Computed values

## Fr2KScI6 (space group Fm-3m)
HISS results
calculated band gap: 4.02 eV

## Sr4Bi2O (space group I4/mmm)
hybrid DFT (HSE06) results
calculated band gap: 1.44 eV

## ordered Hf1.25Zr0.75S (space group Cm)
optPBE-vdW results
calculated band gap: 0.00 eV

## ScRhCuAu (space group Pmmm), at the lattice parameters of ScRhPtAu
DFT (r2SCAN) results
calculated band gap: 0.00 eV

## YSc2In3N6 (space group P-3m1)
WC results
calculated band gap: 0.64 eV

## W5Ag (space group Cmmm)
TPSS results
calculated band gap: 0.00 eV

## Pb2Fe2OS2F2 (space group I4/mmm), under 6 GPa pressure
r²SCAN+rVV10 results
calculated band gap: 0.00 eV

## MgHfCoGa (space group F-43m), at the lattice parameters of MgHfRhGa
DFT (r2SCAN) results
calculated band gap: 0.00 eV

## B2S3 (space group Cmc21), uniaxially strained by +1% along [100], zero transverse strain
HSE12s results
calculated band gap: 3.20 eV
expt.: unstrained B2S3 (phase not stated): band gap 3.7 eV

## CaF2-type CoSi2, (111)-plane biaxial strain: +2%
DFT (PBEsol) results
calculated band gap: 0.00 eV

## MgV2S6 (space group C2/m), (001)-plane biaxial strain: +1.5%
SOGGA11-X results
calculated band gap: 3.21 eV

## CaIn2SnO6 (space group R3)
LDA (VWN) results
calculated band gap: 1.75 eV

## InAl3AsBi3 (space group Amm2)
WC results
calculated band gap: 0.00 eV

## FrCuO2 (space group Cmcm)
M06-SX results
calculated band gap: 3.66 eV

## La2PtPb3 (space group Imm2)
HISS results
calculated band gap: 0.00 eV

## ordered Cd0.5Zn0.5S (space group R3m)
HISS results
calculated band gap: 2.92 eV